Computed values

We ran GGA-PBEsol on tetragonal Cs2InAlBr2Cl4 (I4/mmm, No. 139) (remark: doubtful: the cell and its end members may not have kept one structure) and found that its energy of mixing from Cs2InAlBr6 and Cs2InAlCl6 in the Fm-3m structure is 2.832 meV/atom.